Fe [Im-3m], Si on Fe's site at the 1/2⟨111⟩ edge dislocation, Burgers vector 1/2⟨111⟩, line along ⟨112⟩, glide plane (110), one defect per 7.0 Å of line by r2SCAN on RPBE geometries (remark: this method missed its lab check; functionals differ widely in iron; may be wrong, to judge by measurements) → Eb to the dislocation, positive if attractive 0.29 eV
calcium-doped Hf0.5Zr0.5O2 in the polar Pca2_1 phase, Ca on 3.12% of cation sites with compensating V_O on 1.56% of O sites, (001) film, -3% epitaxial strain, one Zr16Hf15CaO63 SQS supercell by DFT-LDA (remark: not checked against measurements) → calculated Eg (counting any defect levels) 3.57 eV
scission of SiH2N(CH3)2* into SiHN(CH3)2* and H* on Si-terminated MnP-type RhSi(011) (cell axes ordered b < a < c) by rev-vdW-DF2 → Si-H separation at the saddle point for the dissociating bond 2.78 Å, modulus of the imaginary harmonic frequency of the transition structure on a rigid slab 161 cm-1, net QTAIM charge on the adsorbate in the transition state -0.04 e, ΔE_ZPE‡ for the forward reaction -0.07 eV
diamond cubic Si [Fd-3m], S on Si's site next to interstitial Ni, net spin 0 μB at charge +2 and 1 μB at charge +1 by r2SCAN meta-GGA (remark: such values missed their lab check) → E(q = +2, Req of q = +1) − E(q = +2, Req of q = +2) 0.07 eV, Huang–Rhys factor S for relaxation in charge state +2 from the geometry of charge state +1 3.6, ħω_eff, charge state q = +2, along the +2/+1 configuration coordinate 19 meV, E(q = +1, Req of q = +2) − E(q = +1, Req of q = +1) 0.05 eV, Huang–Rhys factor S for relaxation in charge state +1 from the geometry of charge state +2 3.4, ħω_eff, charge state q = +1, along the +2/+1 configuration coordinate 16 meV
SiBCN (amorphous, 8 at% H, model formula Si28B24N54C8H10), reaction B-N + HF → B-F + H-N of one molecule with one B-N bond, at one 1.51 Å bond picked as typical, with the attacked B bonded to 2 N and 1 C, and the leaving N to 1 B and 2 Si at angles of 124° and 140° to the bond, at the transition state by r2SCAN+rVV10 (remark: the glass is a bond-switching model; the attacked bond doesn't fully break) → imaginary frequency ν‡ with the rest of the glass network frozen 765 cm-1, distance between the attacked B and the leaving N 1.62 Å, d(B–F) between the attacked atom and the F from the molecule 1.87 Å, distance between the F of the molecule and the transferred H 1.13 Å, distance between the leaving-group nitrogen and the transferring hydrogen 1.31 Å
an isolated pair of neutral Mg and Hg atoms, lowest electronic state found, spin-unrestricted by scalar-relativistic LDA (remark: unlike r2SCAN's) → net unpaired electron count at an internuclear distance of 0.3 Å 2, net unpaired electron count at an internuclear distance of 1.4 Å 0.00, net unpaired electron count at an internuclear distance of 1.5 Å 0.00
gas-phase reaction GeH4 + H2O → GeH3(OH) + H2 by transition-state theory on ωB97M(2)//PBE0-D3(BJ) (remark: not checked against measurements; the barrier from the reactants' complex may be much higher) → log10 of the reaction frequency per molecule (s⁻¹) in 100 Pa of co-reactant at 200 °C -18.4, log10 of the reaction frequency per molecule (s⁻¹) in 100 Pa of co-reactant at 300 °C -14.5, log10 of the reaction frequency per molecule (s⁻¹) in 100 Pa of co-reactant at 400 °C -11.7
layer of F(ads) on N-terminated ε-TaN(10-11), 1.12 nm² surface supercell by rev-vdW-DF2 (remark: not checked against measurements; the surface itself rearranges; at best metastable in rev-vdW-DF2; may be far too high, as forms that rebuild the surface were set aside) → average formation energy per adsorbate at a coverage of 19.7 nm⁻², relative to gas-phase F2 -3.34 eV
wurtzite Al0.67Sc0.33N with 6.25% Be on the cation sublattice compensated by V_N on 2.08% of N sites, unstressed, disorder represented by a single Al29Sc16Be3N47 quasirandom cell by r2SCAN meta-GGA (remark: not checked against measurements) → cell parameter a 3.256 Å, cell parameter c 4.999 Å
amorphous HfO2 film surface with an areal OH density of 6.7/nm², reaction [C6H13S]* + HfCp(NMe2)3 → NMe2* + [C6H13S]Hf(C5H5)(NMe2)2 (HfCp(NMe2)3 = (cyclopentadienyl)tris(dimethylamido)hafnium) at a full inhibitor layer of hexanethiol (bound by HexSH + OH* → C6H13S* + H2O; 4.2 per nm²), 1.19 nm² surface unit cell by optB88-vdW//r2SCAN+rVV10 (remark: not checked against measurements; one patch of a glass that a learned potential made; other bonds change too; the separated products may be too high) → reaction energy including product desorption, relative to the separated reactants 1.17 eV
wurtzite GaN with 4.17% of the anions replaced by P, Ga48P2N46 supercell, zero stress by r2SCAN+rVV10 → mean BEC of Ga perpendicular to c 2.64 e, mean Born effective charge of gallium parallel to the c axis 2.79 e, mean BEC of N perpendicular to c -2.68 e, mean Born effective charge of nitrogen parallel to the c axis -2.81 e, mean BEC of P perpendicular to c -1.57 e, mean Born effective charge of phosphorus parallel to the c axis -2.14 e
cyclo[CCCCHCH](ads) → CCHCHCC(ads) on the Al-terminated (100) surface of RuAl by harmonic transition-state theory on optB88-vdW//rev-vdW-DF2 (remark: the same calculation in rev-vdW-DF2 missed its lab check on barriers) → log10 of the forward rate coefficient in s⁻¹ at 200 °C -3.3, log10 of the forward rate coefficient in s⁻¹ at 300 °C -0.4, log10 of the forward rate coefficient in s⁻¹ at 400 °C 1.7, log10 of the reverse rate coefficient in s⁻¹ at 300 °C 3.9